DFT results

| crystal | symmetry | case | functional | remark | result |
|---|---|---|---|---|---|
| HCl + Ge(OH)₂(SiH₃)₂ reaction yielding GeCl(OH)₂(SiH₃) + SiH₄ in water | - | undissociated solutes at 1 mol L⁻¹ in pure water, no explicit solvent molecules | ωB97M-V/SMD//B3LYP-D4 | checked against only a few measurements | Gibbs free energy of reaction at 25 °C -79.7 kJ/mol; electronic reaction energy -78.1 kJ/mol |
| amorphous InGaZnO4 of low density (5.24 g/cm³) | - | Zn atom (bonded to 4 O; 3.47 Å from the defect) at an O vacancy (charge 0; the missing O was bonded to 1 Ga and 2 Zn; nearest metals Zn at 1.4 Å, Zn at 1.6 Å, Ga at 1.6 Å, Zn at 3.5 Å and Ga at 3.6 Å) | r2SCAN | such values missed their lab check; a learned potential made the glass | ⁶⁷Zn NQCC (C_Q) -18.2 MHz; η (EFG) 0.62 |
| AlH₂F adsorbed on the Mo(110) surface | - | - | optB88-vdW//rev-vdW-DF2 | the same calculation in rev-vdW-DF2 missed its lab check; some starts fell apart, so it may be short-lived | adsorption energy E_ads (negative = bound) -2.91 eV; formation energy relative to Al(s), HF(g) and H₂(g) -3.58 eV |
| O-deficient site (V_O) with added F close to the a-HfO₂/a-InGa₃Zn₂O₈ interface | - | 2.0 angstroms inside the HfO₂ (amorphous) from interface 1 | HISS | one site in one model; includes a wider rearrangement of the stack; a lower structure may be missing; not checked against measurements | passivation reaction energy referenced to F₂ molecules, with the Fermi level at mid-gap of amorphous InGa₃Zn₂O₈ (negative = exothermic) -2.03 eV; ΔE_pass for HF → passivated defect + 1/2 H₂, E_F at midgap of a-InGa₃Zn₂O₈ (negative = exothermic) 1.02 eV |
| the aqueous equilibrium [CrO2(O2)(OH)]⁻ + H2O2 ⇌ [CrO(O2)2(OH)]⁻ + H2O | - | ligand, in any protonation state: peroxide | PBE0-D3(BJ)/SMD//B3LYP-D4 with no outer waters | not checked against measurements, and ωB97M-V/SMD's mean absolute error on binding constants is 8.1 log units | log K value for the reaction at 25 °C 2.5 |
| tetragonal W₅Si₃ | I4/mcm, No. 140 | off-center O on Si's site, Si on Wyckoff site 8h | LAK + defect scattering theory | not checked against measurements; spin-orbit coupling would change it; another form has nearly the same energy | average residual resistivity per at.% over crystal directions, dilute limit 37.5 μΩ cm per at.% |
| interstitially dissolved H in the subsurface region of RhAl(110) terminated by Al and Rh | - | H in its lowest-energy position at 2.15–4.3 Å depth, 1.3 atoms nm⁻² | r²SCAN+rVV10 on rescaled rev-vdW-DF2 geometries | the same calculation in rev-vdW-DF2 missed its lab check on pure metals | absorption energy of H relative to ½ H₂(g) (negative = exothermic) 1.15 eV; relative energy (on-surface hydrogen taken as zero) 1.71 eV |
| bond scission in SiH₂OCH(CH₃)₂* giving CH₃CH(CH₃)O* and SiH₂* on C49-TiSi₂(021) terminated by Si atoms (lattice constants a < c < b) | - | - | r²SCAN+rVV10//rev-vdW-DF2 | not checked against measurements | reaction energy with each species adsorbed separately -0.57 eV |
| bare monoclinic HfO2(-111) | - | one impact of a neutral 50 eV Ne atom, incident along the normal, aimed at a point 0.1 Å from the highest Hf atom, on a line that passes 1.69 Å from O at the top and 0.10 Å from Hf 0.9 Å below the top, slab at 0 K, at the moment of the greatest force on the projectile | r²SCAN+rVV10 on r²SCAN geometries | not checked against measurements; the pseudopotentials make the closest collision's repulsion too high; one trajectory, not a mean | potential energy with respect to the substrate at rest and the projectile at infinite separation 45.01 eV |
| an O vacancy holding one H in amorphous Ga2O3 | - | - | r2SCAN | a learned potential made the glass; not checked against measurements; the RPA puts such levels lower in energy | standard deviation of the (+1/-1) charge transition level over sites 0.29 eV; standard deviation of the (+1/-1) charge transition level over sites, after any downhill hop in each charge state 0.24 eV |
| filled Re3B-type V₃PN | - | - | PBEsol + Boltzmann transport | the same calculation in r2SCAN missed its lab check; the phonons aren't converged; the mean free path is too short for Boltzmann transport to be reliable | electron mean free path in the a direction at 295 K, as the ρλ product over the electron-phonon resistivity 1.15 nm; electron mean free path λ along b at 295 K, from the ρλ product and the phonon-limited resistivity 1.43 nm; EMFP at 295 K, ∥ c (ρλ product / phonon-limited resistivity) 1.50 nm; current-weighted electron MFP along a at 295 K 1.47 nm; current-weighted electron mean free path along the b axis at 295 K 1.64 nm; c-axis electron mean free path at 295 K (current-weighted average) 1.73 nm |
| Pd at the Σ13 (320)[001] STGB in fcc Cu | - | replacing copper 1.7 Å from the grain-boundary plane, one solute atom for every 0.69 nm² | r2SCAN | this method missed its lab check | dopant or impurity segregation energy, bulk Cu substitutional site as zero (negative if trapped) -0.13 eV |
| CH₃N* → CH₂N* + H* on Ru(101̄5) | - | - | optB88-vdW//rev-vdW-DF2 | not checked against measurements | reaction energy with each species adsorbed separately -0.15 eV |
| Mg2 cluster adsorbed on graphene | - | lowest-lying isomer found, unreacted with the support | r²SCAN+rVV10 | this method missed its lab check | energy gain per atom on clustering of isolated adatoms (positive if clustering is favorable) 0.05 eV; dissociation energy for loss of one atom as an isolated adatom 0.09 eV; excess energy per atom relative to the bulk metal 1.63 eV; E_bind per atom, free-atom reference (positive = stable) 0.19 eV |
| reaction Ti(N(CH3)2)2(NH)* → Ti(N(CH3)2)2* + NH* on N/Ti-terminated TiN(100) | - | - | RPBE//rev-vdW-DF2 | - | activation energy from the adsorbed reactant 2.62 eV |
| tetragonal P42/nmc ZrO₂ with Ge substituting 25% of the cations | - | unstressed, disorder represented by a single Zr₂₄Ge₈O₆₄ quasirandom cell | LDA | the same calculation in r2SCAN+rVV10 missed its lab check; the monoclinic phase is strongly distorted; the tetragonal cell is distorted, and is tetragonal only on average | energy above the monoclinic phase -7.8 meV per formula unit |
| AlMe3 adsorbed on hydroxylated anatase TiO2(001), with 4.7 terminal OH per nm² | - | molecular adsorption, coverage 0.78 nm⁻² | ωB97M-V//r²SCAN+rVV10 | not checked against measurements; the real surface's reconstruction is left out; at best metastable, as a reacted form is lower in r2SCAN+rVV10 | ΔE_ads relative to ½ Al2(CH3)6(g) -0.85 eV |
| bilayer of MoSSe (Se-Mo-S from the bottom) on MoSe2 in AbA AbA stacking | - | site letters run upward, cations lowercase and anions uppercase, layers constrained to equal in-plane lattice constants | rev-vdW-DF2 | not checked against measurements | ΔV (top vacuum − bottom vacuum) -731.6 mV |
| the third intermediate in the aqueous cleavage of the Ge-Ge bond of GeF3-GeH3 (a cluster model of germanium) by HF2⁻ | - | 3 further explicit waters, etchant at 1 mol/L, associative path; at this point: with the bond broken and a new group on the center | ωB97M-V/SMD//B3LYP-D4 | - | intrinsic atomic orbital partial charge on the central germanium atom 1.97 e; IAO charge q(Ge) of the leaving atom -0.31 e |
| *CH₃C(CH)CH → *CH₃CCH + *CH on the Si-terminated (110) facet of Mo₃Si | - | - | RPBE//rev-vdW-DF2 | not checked against measurements | reaction energy with each species adsorbed separately 0.82 eV |
| single B-for-Si substitution 5.0 Å under the mixed Si–Ti termination of TiSi(210) | - | axes b < c < a | r²SCAN+rVV10 on rescaled rev-vdW-DF2 geometries | the same calculation in rev-vdW-DF2 missed its lab check on pure metals | ΔE_sub (B from BH₃(g) − 3/2 H₂(g), Si to Si(s)) -0.51 eV |
| Y-substituted m-phase Hf₀.₅Zr₀.₅O₂ (P21/c) with an Y cation fraction of 6.25% and a compensating O-vacancy fraction of 1.56% | - | -1% biaxial strain relative to the polar phase's (001) plane, lowest-energy orientation for this phase, one Hf₁₅Zr₁₅Y₂O₆₃ SQS cell | r²SCAN+rVV10 | - | Z*(Y), mean 3.92 e; Z*(Hf), mean 5.14 e; Z*(Zr), mean 5.23 e; Z*(O), mean -2.59 e |
| ytterbium-doped tetragonal ZrO₂ (space group P42/nmc) with Yb on 12.5% of its cation sites and compensating vacancies on 3.12% of its O sites | - | unstressed, disorder represented by a single Zr₂₈Yb₄O₆₂ quasirandom cell | r²SCAN+rVV10 | not checked against measurements | shortest lattice parameter of the pseudocubic cell 5.109 angstrom; intermediate pseudocubic lattice parameter 5.115 angstrom; longest pseudocubic lattice parameter 5.154 angstrom |
| pristine Co(0001) | - | reaction HfCl4 → HfCl3* + Cl* at a full inhibitor layer of acetic acid (bound by AcOH → C2H3O2* + ½ H2; 6.8 per nm²), 1.47 nm² of surface per supercell | rev-vdW-DF2//r²SCAN+rVV10 | not checked against measurements; the inhibitors move aside, over an unknown barrier | energy change of reaction from isolated reactants to adsorbed products -0.93 eV |